Q: What does DD-PBE0 give for O vacancy in amorphous In–Al–O with a cation ratio In:Al of 2:1 (EF at the CBM, referenced to ½O2) (remark: a learned potential made the glass; not checked against measurements; some of its traps are shallow in r2SCAN, and may ionise in a larger cell)?
A: The σ(E_f) over sites, q = 0 is 0.56 eV.

Task: estimate the DD-PBE0 result for interstitial H in amorphous In-Hf oxide (In:Hf = 5:1) (Fermi level at the conduction band minimum, against ½H2) (remark: a learned potential made the glass; not checked against measurements).
Answer: σ(E_f) over sites, q = +1 0.17 eV and width (standard deviation) of the distribution of formation energies over sites for charge -1 (hydride centers only at -1) 0.31 eV

Q: What does HSE06 hybrid DFT give for interstitial O in amorphous In-Ga-O with an In/Ga atomic ratio of 3/1 (EF at the CBM, referenced to ½O2) (remark: a learned potential made the glass; not checked against measurements, and a related check on crystals missed)?
A: The σ(E_f) over sites, q = 0 is 0.16 eV.

Task: estimate the HSE06 (relaxed in HSE06) result for an O vacancy that has trapped two H in amorphous In–Ga oxide of composition In:Ga = 1:5 (Fermi level at the conduction-band minimum, relative to ½O2 and ½H2) (remark: a learned potential made the glass; not checked against measurements).
Answer: σ(E_f) over sites, q = +2 0.49 eV

Q: What does DD-PBE0 give for an O vacancy holding one H in amorphous In-Ga-Mg oxide (In:Ga:Mg = 1:1:1) (Fermi level at the conduction band minimum, against ½O2 and ½H2) (remark: a learned potential made the glass; not checked against measurements)?
A: The σ(E_f) over sites, q = +1 is 0.44 eV.

Q: What does HISS give for an O vacancy occupied by a single H atom in amorphous In-Si-Zn-O (In:Si:Zn = 3:1:2) (Fermi level at the conduction-band minimum, relative to ½O2 and ½H2) (remark: a learned potential made the glass; not checked against measurements)?
A: The σ(E_f) over sites, q = +1 is 0.37 eV.

Task: estimate the HSE06 (relaxed in HSE06) result for interstitial H in amorphous In-Zn-O with an In/Zn atomic ratio of 1/5 (EF at the CBM, referenced to ½H2) (remark: a learned potential made the glass; not checked against measurements; some of its traps are shallow in r2SCAN, and may ionise in a larger cell).
Answer: σ(E_f) over sites, q = -1 0.35 eV

Q: What does HSE06 (relaxed in HSE06) give for one N atom replacing one O atom in amorphous In-Ga-Zn oxide (In:Ga:Zn atomic ratio 1:1:4) (Fermi level at the conduction-band minimum, relative to ½N2 and ½O2) (remark: a learned potential made the glass; not checked against measurements, and a related check on crystals missed)?
A: The σ(E_f) over sites, q = +1 is 0.37 eV.

Q: What does DD-PBE0 give for O vacancy in amorphous In–Si–O with a cation ratio In:Si of 5:1 (EF at the CBM, referenced to ½O2) (remark: a learned potential made the glass; not checked against measurements)?
A: The σ(E_f) over sites, q = +2 is 0.79 eV.

Task: estimate the HISS result for O vacancy in amorphous In–Sn–O with a cation ratio In:Sn of 9:1 (EF at the CBM, referenced to ½O2) (remark: a learned potential made the glass; not checked against measurements; some of its traps are shallow in r2SCAN, and may ionise in a larger cell; at some sites another trap is over 1 eV lower).
Answer: σ(E_f) over sites, q = 0 0.52 eV

Task: estimate the HISS result for an H at an O vacancy site in amorphous In W oxide with In and W in the atomic ratio 5:1 (Fermi level at the conduction-band minimum, relative to ½O2 and ½H2) (remark: a learned potential made the glass; not checked against measurements; single trapped electrons weren't searched, and may be lower in hybrids).
Answer: σ(E_f) over sites, q = +1 0.43 eV

Q: What does DD-PBE0 give for F-doped amorphous Ga-Zn-O (one F_O, Ga:Zn = 1:2) (Fermi level at the conduction-band minimum, relative to ½F2 and ½O2) (remark: a learned potential made the glass; not checked against measurements; some of its traps are shallow in r2SCAN, and may ionise in a larger cell)?
A: The σ(E_f) over sites, q = -1 is 0.47 eV.